1. disordered RuO2 layer on Ru(0001), with 3.8 OH per nm² (a model of ruthenium's native oxide), reaction C4H12NOSi* + H* → C4H13NOSi at a full inhibitor layer of bis(dimethylamino)dimethylsilane (bound by SiMe2(NMe2)2 + H* → SiC4H12N* + C2H7N; 1.9 per nm²), 1.57 nm² cell: r2SCAN+rVV10 (remark: one patch of a glass that a learned potential made) Bader charge on the reacting H atom in the transition state 0.66 e
2. wurtzite CoO(0001) with 5.7 bridging OH per nm² (a model of native cobalt oxide), reaction C2H5O* + H2O → EtOH + OH* at a full inhibitor layer of ethanol (bound by EtOH + OH* → C2H5O* + H2O; 5.7 per nm²), lateral cell area: 1.40 nm²: r2SCAN+rVV10 (remark: the reference surface relaxed to a lower form) Bader charge on the reacting H atom in the transition state 0.64 e
3. amorphous HfO2 with 6.7 OH/nm², reaction O-H* + Hf(MeCp)2Me(OMe) → O-Hf(MeCp)2Me* + MeOH (Hf(MeCp)2Me(OMe) = methoxo(methyl)bis(methylcyclopentadienyl)hafnium) at a full inhibitor layer of ethanol (bound by EtOH + OH* → C2H5O* + H2O; 5.9 per nm²), lateral cell area: 1.19 nm²: r2SCAN+rVV10 (remark: a surface atom is drawn up, over an unknown barrier; an unconfirmed saddle; one patch of a glass that a learned potential made) Bader charge on the reacting H atom in the transition state 0.61 e, Bader charge on the reacting Hf atom in the transition state 2.32 e
4. bare W(110), reaction [C6H5N]H* + SiH(NMe2)3 → [C6H5N]SiH(NMe2)2* + HNMe2 (SiH(NMe2)3 = tris(dimethylamino)silane) at a full inhibitor layer of aniline (bound by aniline → C6H6N* + ½ H2; 2.7 per nm²), 1.48 nm² cell: r2SCAN+rVV10 Bader charge on the reacting H atom in the transition state 0.45 e, Bader charge on the reacting Si atom in the transition state 2.99 e
5. hydroxylated rutile SnO2(110), with 4.7 terminal OH and 4.7 bridging OH per nm², reaction O-H* + MoOCl4 → O-MoOCl3* + HCl, 1.29 nm² cell: r2SCAN+rVV10 (remark: other bonds change too; sensitive to the slab's thickness; the saddle covers only an earlier part of the step; the saddle covers only part of the step; the saddle may be that of another motion) Bader charge on the reacting H atom in the transition state 0.63 e, Bader charge on the reacting Mo atom in the transition state 2.53 e, Bader charge on the reacting Cl atom in the transition state -0.69 e
6. clean (111) surface of rhodium, reaction [C6H5N]H* + Hf(NMe2)4 → [C6H5N]Hf(NMe2)3* + HNMe2 (Hf(NMe2)4 = tetrakis(dimethylamido)hafnium) at a full inhibitor layer of aniline (bound by aniline → C6H6N* + ½ H2; 3.0 per nm²), lateral cell area: 0.99 nm²: r2SCAN+rVV10 (remark: r2SCAN+rVV10's magnetism here may be an artefact) Bader charge on the reacting H atom in the transition state 0.46 e, Bader charge on the reacting Hf atom in the transition state 2.47 e
7. amorphous Al2O3 with 7.2 OH/nm², reaction O-H* + ZnEt2 → O-ZnEt* + C2H6 (ZnEt2 = diethylzinc) at a full inhibitor layer of aniline (bound by aniline + OH* → C6H6N* + H2O; 4.5 per nm²), lateral cell area: 1.11 nm²: r2SCAN+rVV10 (remark: one patch of a glass that a learned potential made; the slab has a lower form) Bader charge on the reacting H atom in the transition state 0.42 e, Bader charge on the reacting Zn atom in the transition state 0.90 e, Bader charge on the reacting C atom in the transition state -0.43 e